monoclinic Sc4P2Se3 (C2/m) / PBEsol / V/N: 21.8 A^3/atom
LuSeO3F (P-1), -1.5% biaxial strain in the (001) plane / r2SCAN / V/N: 15.0 A^3/atom